Computed values

C₂H₄ on Si-terminated tetragonal MoSi₂(112) by rev-vdW-DF2 → shortest bond from adsorbate C to surface Si 1.91 Å, C-H bond length within the adsorbate 1.10 Å, C-C bond length within the adsorbate 1.54 Å
CoSi2 (Fm-3m), fluorite-type structure, in tension along [111], other stresses relaxed by DFT-PBEsol (remark: past the first instability in r2SCAN) → true tensile stress (at 25% tensile strain) 32.6 GPa, true tensile stress (at 27.5% tensile strain) 34.0 GPa, true tensile stress (at 30% tensile strain) 34.5 GPa, true tensile stress (at 32.5% tensile strain) 34.1 GPa, true tensile stress (at 35% tensile strain) 32.9 GPa
reaction HNiPr₂(g) → CH₃CHNHCH(CH₃)₂(g) + CH₃(g), parent molecule: diisopropylamine by B2GP-PLYP-D3(BJ)//ωB97X-D3(BJ) (remark: not checked against measurements) → bond dissociation energy at 0 K 3.30 eV
Co adatom defect in free-standing monolayer phosphorene by DFT-HSE06 (remark: the same atoms are lower as another defect; a hybrid suits the metal reservoir poorly; not checked against measurements) → formation energy when neutral (from hcp Co) 1.22 eV
clean Ru(0001) surface, tricarbonyl(trimethylenemethane)ruthenium adsorbed on a full inhibitor layer of methanethiol (bound by MeSH → CH3S* + ½ H2; 6.3 per nm²), less one molecule per cell,, 1.57 nm² cell, gas at 10 Pa by transition-state theory on rev-vdW-DF2//r²SCAN+rVV10 (remark: not checked against measurements; with estimated vibrations) → log10 of the equilibrium fractional coverage by the intact molecule, ignoring reactions (250 °C) -9.8
gaseous LiI⁻, doublet, anion of: lithium iodide by ωB97X-D3(BJ) → Hirshfeld charge on the Li atom -0.38 e, Hirshfeld charge on the I atom -0.62 e, Hirshfeld spin population on the Li atom 0.97, Hirshfeld spin population on the I atom 0.03
CPbSc₃ (Pm3̄m), r2SCAN structure by LAK + Boltzmann transport with a constant mean free path (remark: the same calculation in r2SCAN missed its lab check) → apparent carrier density from the size of the mean Hall coefficient at 295 K 1.58 ×10²² cm⁻³, Hall mobility at 295 K per nm of mean free path 1.99 cm²/(V s)
Ti at the Σ13 (431)[-111] symmetric tilt grain boundary in fcc Cu, most stable site, one solute atom per 0.98 nm² by DFT-r2SCAN → shortest Ti-Cu distance from the solute 2.55 Å, Bader charge of the Ti solute 1.43 e, Hirshfeld magnetic moment of the Ti solute 0.00 μB, Voronoi volume of the Ti solute 14.3 Å³
diamond cubic silicon (Fd3̄m), Ge-C pair (Ge_{Si}–Cᵢ), charge +1, spin 1/2, about Cs symmetry, nucleus: Si with 1 C at 1.77 Å and 2 Si at 2.29 Å, 1.77 Å from the atom with the most spin by r²SCAN on HSE06 geometries (remark: sensitive to the k-mesh) → net spin on the atom (in its Voronoi cell) 0.006 electrons
baddeleyite-type hafnium oxide, Hf self-interstitial, net spin 0 μB at charge +4 and 1 μB at charge +3 by HISS (remark: an unsure charge correction; the host also self-traps holes; such barriers missed their lab check, and real ones can be far lower) → Marcus capture barrier (hole capture at charge +3) 2.40 eV
F in place of one Al atom 4.2 Å below the Al/Ni-terminated NiAl(110) surface, F relaxes off the site by rev-vdW-DF2 (remark: this method missed its lab check on pure metals) → substitution energy (F taken from gaseous HF minus ½ H2, Al returned to solid Al) 3.42 eV
reaction 0.7234 W(s) + O2(g) → 0.04255 W17O47(s) by RPBE//rev-vdW-DF2 (remark: not checked against measurements) → electronic reaction energy -5.42 eV, reaction free energy with each gas at 1 bar (200 °C) -4.51 eV, reaction free energy with each gas at 1 bar (300 °C) -4.33 eV, reaction free energy with each gas at 1 bar (400 °C) -4.15 eV